compound & space group & system & theory & remark & result \\
\hline
H–Si(100)(2×1) with one Si–H bond per dimer atom & - & C atom (in C5H6F3O2; bonded to 3 H and C) of reacted trifluoroacetylacetone (enol) (turned into C5H6F3O2 (with H from the slab, on Si)), areal coverage of 0.85 per square nanometer & r2SCAN ΔSCF on r2SCAN+rVV10 geometries & its lab check passed, but had no case like this; other products may be lower & C 1s XPS binding energy referred to the vacuum level of the surface before adsorption and calibrated to a single measured peak 289.97 eV \\
compressively strained SiO$_{2}$/Si(001) (1.5% biaxial) & - & O atom (bonded to 2 Si at 1.61 Å with an angle of 142°; 5.8 Å into the amorphous SiO2 from the interface) in a stack & r2SCAN ΔSCF on HSE06 geometries & atoms' shifts narrowly missed their lab check; one small model of the interface & oxygen 1s binding energy minus its average over the interior of the amorphous SiO$_{2}$ layer -0.04 eV \\
amorphous phase of InGaZnO$_{4}$ (3 K/ps quench) & - & O atom (bonded to 2 In, 1 Ga and 1 Zn; 3.39 Å from the defect) at an O vacancy (charge 0; the missing O was bonded to 1 Ga and 2 Zn; nearest metals Zn at 1.5 Å, Ga at 1.7 Å, Zn at 1.9 Å, Zn at 3.2 Å and Zn at 3.5 Å) & HSE06 on r2SCAN geometries & such values missed their lab check; a learned potential made the glass & ¹⁷O C_Q 2.62 MHz \\
amorphous Al$_{2}$O$_{3}$ film surface with an areal OH density of 7.2/nm² & - & reaction B2H6 → B2H6* (in which its B-H bond parts), 1.11 nm² surface unit cell, gas-phase pressure of 10 Pa & transition-state theory on rev-vdW-DF2//r2SCAN+rVV10 & this method missed its lab check on sticking probabilities; includes a surface proton's move; one patch of a glass that a learned potential made; other bonds change too; the product can fall back, so it assumes a further step that takes 1 s; the slab has a lower form; with estimated vibrations & log10 of the net rate per site in s⁻¹ at 150 °C, ignoring competing reactions -1.7; log10 of the net rate per site in s⁻¹ at 250 °C, ignoring competing reactions -3.8; log10 of the net rate per site in s⁻¹ at 350 °C, ignoring competing reactions -5.1; log10 of the net rate per site in s⁻¹ at 450 °C, ignoring competing reactions -6.1 \\
short-circuited Pd/BaTiO$_{3}$/Pd heterostructure (tetragonal P4mm film, all layers (001)-oriented) & - & 17 cation planes thick, ending in BaO, fcc Pd strained to fit the film, abrupt single-domain model & LDA on r2SCAN+rVV10 geometries & the same calculation in r2SCAN+rVV10 missed its lab check; includes any change in the interface's bonding & ΔΦ$_{B}$ for electrons (P away from electrode − P toward electrode) 0.28 eV \\
single-atom Pd adsorbate on free-standing penta-PdSe$_{2}$ monolayer & - & - & HSE06 & not checked against measurements & binding energy of the free neutral atom to the sheet (positive if bound) 1.88 eV \\
gas-phase ion-pair formation e⁻ + BBr3(py) → BBr3⁻ + pyridine⁺ + e⁻ & - & py: pyridine & B2GP-PLYP-D3(BJ)//ωB97X-D3(BJ) & not checked against measurements & reaction threshold energy from thermochemistry at 0 K 9.55 eV \\
baddeleyite (O$_{2}$Zr) & - & Er substitutional on Zr (Er$_{Zr}$) & r2SCAN with HSE06 band edges & a further charge may be stable; this method missed its lab check & stable dopant charge state q (the only one) -1 e \\
GaAs & F-43m & Bi on As's site at the antiphase boundary on (110), after sliding sideways from the ideal structure, charge 0, relative to its site in the bulk & HSE06 on r2SCAN geometries (VASP) & not checked against measurements; the reference site may not be converged & site energy ΔE with a coordination shell of 1 As and 3 Ga, 1.1 Å from the central plane of the planar defect -0.272 eV; relative energy of the site adjacent to 4 gallium atoms at a distance of 3.0 Å from the middle of the fault 0.051 eV \\
H-passivated Si(001)-(2×1) & - & reaction GeH2(g) + H* → GeH3* (insertion in a surface bond) at a surface Ge atom next to Si, periodic surface cell, 2.36 nm² & RPBE//r2SCAN+rVV10 & not checked against measurements & adsorption energy before reaction (negative if bound) -0.39 eV; reaction energy relative to the separated reactants -1.78 eV \\
bare Co(0001) versus amorphous SiO2 with 4.1 OH per nm² & - & initial uptake of tricarbonyl(trimethylenemethane)ruthenium after the inhibitor 3-hexyne (100 Pa; a full layer wherever it stays), precursor at 10 Pa & transition-state theory on r2SCAN+rVV10 (no better than guessing on published processes) & this method missed its lab check on sticking probabilities; first steps on ideal surfaces, not a film's selectivity; one patch of a glass that a learned potential made; the reference surface relaxed to a lower form; the slab has a lower form; this approach missed its lab check on selectivity; uptake on Co(0001) is rough & log10(R_Co(0001)/R_SiO$_{2}$) for uptake at 150 °C -21.0 \\
monoclinic (P21/c) HfO2 with Y on 6.25% of the cation sites and F on 3.12% of the anion sites & - & stress-free, one quasi-random Hf30Y2O62F2 cell & r2SCAN+rVV10 & - & effective coordination number of fluorine 2.9; mean bond length of fluorine atoms 2.182 Å \\
gaseous MgFCl & - & name: chlorofluoromagnesium & ωB97X-D3(BJ) & - & harmonic wavenumber of normal mode 1 of 4 in order of increasing frequency 135 cm^-1; harmonic wavenumber of normal mode 2 of 4 in order of increasing frequency 141 cm^-1; harmonic wavenumber of normal mode 3 of 4 in order of increasing frequency 408 cm^-1; harmonic wavenumber of normal mode 4 of 4 in order of increasing frequency 793 cm^-1 \\
tantalum-doped SnO$_{2}$ (P42/mnm) with [Ta_Sn] = 8.6×10²⁰ cm⁻³ (3.12% of that sublattice) & - & periodic dopants in charge state q = 0, undoped lattice parameters from r2SCAN, w/o SOC & LAK on r2SCAN geometries & the same calculation in HSE06 missed its lab check & optical effective mass along the c axis (undoped host, rigid bands, same electron concentration) 0.335 m₀; m*$_{opt}$ ⊥ c (undoped host, rigid bands, same n) 0.409 m₀ \\
β-Si$_{3}$N$_{4}$(0001) (NH$_{2}$: 6.0 nm⁻², NH: 6.0 nm⁻²) & - & band of the antisymmetric N-H stretch of hydrogen-bonded NH2 bonded to Si (one mode per cell) at the reacting site before the step N-MoF5* + N2H4 → N-MoF4(NHNH2)* + HF (earlier: MoF6 binds at N-H and loses F as HF; one surface proton had also moved), supercell cross-section 1.5 nm² & rev-vdW-DF2 & such values missed their lab check in r2SCAN+rVV10 & harmonic vibrational frequency 3468 cm^-1 \\
tetragonal (P42/nmc) ZrO$_{2}$ doped with 6.25 at.% Si (cation basis) & - & film constrained in plane to the (001) net of the polar phase, biaxially strained by -3%, own lowest-energy orientation, alloy modeled by one Zr$_{30}$Si$_{2}$O$_{64}$ SQS & PBEsol & the same calculation in r2SCAN+rVV10 missed its lab check; the tetragonal cell is distorted, and is tetragonal only on average & total energy difference with respect to the Pca2_1 ferroelectric film -62.5 meV per formula unit \\
substitutional defect Sn_Hf in an unsupported 1T-HfSe$_{2}$ sheet one monolayer thick & - & - & HSE06 & such sites, shapes and spins missed their lab check & total spin moment, charge state -2 0.0 μB; minimum Sn–Se distance for defect charge -2 2.84 Å; Bader net charge on tin in charge state -2 1.05 e \\
gaseous Ni(acac)2 & - & name: bis(acetylacetonato)nickel & r2SCAN-D4//ωB97X-D3(BJ) & not checked against measurements & vertical electron detachment energy of the anion 1.56 eV \\
Rh & Fm-3m & He trapped at a vacancy, He next to 12 Rh, including the vacancy's formation, He taken from He gas & r2SCAN+rVV10 on rescaled r2SCAN geometries & not checked against measurements & solution energy without ZPE correction 3.50 eV; energy of solution corrected for zero-point vibrations using r2SCAN frequencies 3.58 eV \\
bare amorphous HfO2 & - & reaction MoO2Cl2 → MoO2Cl* + Cl*, 1.19 nm² cell, gas at 10 Pa & transition-state theory on HSE06-D3(BJ)//r2SCAN+rVV10 & r2SCAN+rVV10 missed its lab check on sticking probabilities; no saddle was found; one patch of a glass that a learned potential made; the path is probably at a poor site & base-10 logarithm of the per-site forward rate in s⁻¹ at 250 °C, assuming no reverse reaction 4.2 \\
amorphous Ta2O5 surface with 4.7 OH groups per nm² after chemisorption of Mo(CO)6 as Mo(CO)5* with elimination of CO & - & reaction Mo(CO)5* + H2 → Mo(CO)4(H2)* + CO, 1.27 nm² supercell & optB88-vdW//r2SCAN+rVV10 & not checked against measurements; one patch of a glass that a learned potential made; the adsorbed and transition states count from slightly different forms of the surface; the ligand could probably leave far faster unaided; the reference surface relaxed to a lower form; the saddle may be that of another motion; the slab has a lower form & E$_{a}$ from the adsorbed state 1.07 eV \\
a free-standing (110) film of 12 cation layers cut from anatase (I41/amd) TiO2 & - & bare & r2SCAN+rVV10 & not checked against measurements; the k-mesh can miss a band edge & mean IE of the two faces 7.28 eV; depth of the conduction band minimum below the vacuum level, averaged over both faces 4.55 eV; calculated band gap (counting any surface states) 2.72 eV \\
gas-phase dissociative electron attachment e⁻ + BCl(OtBu) → BCl + OtBu⁻ & - & - & r2SCAN-D4//ωB97X-D3(BJ) & not checked against measurements & reaction threshold energy from thermochemistry at 0 K 2.73 eV \\
C & Fd-3m & C vacancy (V$_{C}$), total magnetization (μB): 3 for q = -1, 2 for q = -2 & HISS & from an extrapolated curve; such barriers missed their lab check, and real ones can be far lower & classical electron-capture energy barrier from the crossing of the configuration-coordinate curves, initial charge -1 0.80 eV \\